Simulation summary

- [Ge(C3H2O4)2(OH)(H2O)]- (solvent: water), octahedral, singlet, ligand bound by 4 carboxyl O; ligand, in any protonation state: malonate: ωB97M-V/SMD//B3LYP-D4 with no outer waters lowest Wiberg bond order from Ge to the ligand's carboxyl O 0.51, highest Wiberg bond order from Ge to the ligand's carboxyl O 0.52, Wiberg bond order from Ge to hydroxide 0.70, Wiberg bond order from Ge to water 0.35